{"compound": "Sc4PdCu2Ga", "space_group": "R-3m", "method": "PBEsol", "density of states within about 0.4 eV of the Fermi level [states/eV per atom]": 0.734}
{"compound": "Ni₉Ge₂As", "space_group": "P4/mmm, #123", "method": "BEEF-vdW", "density of states within about 0.4 eV of the Fermi level [states/eV per atom]": 0.646}
{"compound": "Ti₅Pt₄Pd", "space_group": "P4/mmm, #123", "method": "OFR2", "remark": "doubtful: it includes the strain energy of another functional's geometry", "energy of formation [eV/atom]": -0.85}
{"compound": "MgCd₂ZnS₄ (112̄0)", "space_group": "R3m, #160", "system": "d_slab = 10.0 Å", "method": "BLYP", "ionization energy [eV]": 5.81}
{"compound": "ordered Ta₀.₅Nb₀.₅As", "space_group": "Imm2, #44", "system": "neutral tantalum antisite on the niobium site, 36-atom supercell at -2.4% (001) epitaxial strain ({001} in tetragonal indexing), pure-element chemical potentials", "method": "SOGGA11", "defect formation energy [eV]": 0.30}
{"compound": "indium disilicate (In₂Si₂O₇)", "space_group": "C2/m, #12", "system": "carbon incorporated on the oxygen sublattice (site 3 of 3), sublattice concentration 1/28", "method": "r2SCAN", "net spin moment of the cell [μB]": 2, "largest spin moment on one atom [μB]": 0.957}
{"compound": "Ga₂Al₅As₇", "space_group": "Imm2, #44", "system": "neutral native aluminum interstitial, 28-atom simulation cell, with respect to the elemental phases", "method": "r2SCAN", "defect formation energy [eV]": 3.50}
{"compound": "LaCuS₂", "space_group": "P2₁/c, #14", "system": "arsenic incorporated on the sulfur sublattice (3-fold site), sublattice concentration 1/16", "method": "r2SCAN+D3(BJ)-ATM", "remark": "doubtful: it includes the strain energy of another functional's geometry", "substitution energy [eV]": 2.23}
{"compound": "HfAuCu₄", "space_group": "F4̄3m, #216", "system": "niobium incorporated on the hafnium sublattice, sublattice concentration 1/4", "method": "HSE06", "density of states within about 0.4 eV of the Fermi level [states/eV per atom]": 0.346}
{"compound": "ordered PbSe₀.₇₅Te₀.₂₅", "space_group": "Fmmm, #69", "method": "HSE06", "volume [Å³/atom]": 30.7}
{"compound": "Zr3AlN", "space_group": "Cmcm", "system": "W substituting for Zr (15-fold site), 1 in 18", "method": "vdW-DF-cx", "remark": "doubtful: it includes the strain energy of another functional's geometry", "substitution energy [eV]": 1.69}
{"compound": "RhGaSe₃", "system": "tin incorporated on the gallium sublattice in a sheet, sublattice concentration 1/4", "method": "r2SCAN", "substitution energy [eV]": 1.02}
{"compound": "Si", "space_group": "P2221", "system": "As substituting for Si (site 7 of 7), 1 in 36", "method": "LDA", "remark": "doubtful: it includes the strain energy of another functional's geometry", "substitution energy [eV]": 0.52}
{"compound": "cadmium metagermanate (CdGeO₃)", "space_group": "C2/c, #15", "system": "(001) surface, d_slab = 10.5 Å", "method": "r2SCAN+D3(BJ)", "remark": "doubtful: it includes the strain energy of another functional's geometry", "surface energy [J/m2]": 1.09}
{"compound": "monazite-type calcium sulfate", "system": "neutral oxygen-site vacancy (site 1 of 4), 24-atom simulation cell, with respect to the elemental phases", "method": "r2SCAN", "defect formation energy [eV]": 3.27}
{"compound": "Ag₂CuAl₂", "space_group": "R3̄m, #166", "system": "neutral native copper interstitial, 35-atom simulation cell, with respect to the elemental phases", "method": "SOGGA", "remark": "doubtful: it includes the strain energy of another functional's geometry", "defect formation energy [eV]": 0.37}
{"compound": "Ca₂Mg₃Ir", "space_group": "P6₃/mmc, #194", "method": "r2SCAN+D3(BJ)", "density of states within about 0.4 eV of the Fermi level [states/eV per atom]": 0.557}
{"compound": "InAl₂As₂Sb (100)", "space_group": "I4̄m2, #119", "system": "d_slab = 4.2 Å", "method": "LDA", "remark": "doubtful: it includes the strain energy of another functional's geometry", "surface energy [J/m2]": 0.62}
{"compound": "Au₂Cu₃ (0001)", "space_group": "R3̄m, #166", "system": "d_slab = 14.3 Å", "method": "PBEsol", "work function [eV]": 4.69}
{"compound": "Ta₅Nb₂", "space_group": "I4/mmm, #139", "method": "SevenNet-l3i5 (machine-learned potential)", "energy of formation [eV/atom]": 0.00}
{"compound": "Co₂PtNiCu₄ (112̄0)", "space_group": "P3m1, #156", "system": "d_slab = 3.8 Å", "method": "r2SCAN", "net moment [μB/atom]": 0.63}
{"compound": "Ba₄P₂S", "space_group": "I4₁/amd, #141", "system": "neutral fluorine in an interstitial position, 28-atom simulation cell, with respect to the elemental phases", "method": "PBEsol", "defect formation energy [eV]": -3.90}
{"compound": "Nb₂CSi", "space_group": "P6₃/mmc, #194", "system": "vanadium incorporated on the niobium sublattice, sublattice concentration 1/16", "method": "r2SCAN", "substitution energy [eV]": 0.34}
{"compound": "Fe₄Co₃NiB₄", "space_group": "Amm2, #38", "system": "ruthenium incorporated on the iron sublattice (site 2 of 3), sublattice concentration 1/12", "method": "HISS", "remark": "doubtful: the cell isn't fully relaxed", "density of states within about 0.4 eV of the Fermi level [states/eV per atom]": 0.216, "spin polarisation near the Fermi level [%]": 0.51, "net spin moment of the cell [μB]": 47.75, "largest spin moment on one atom [μB]": 3.151}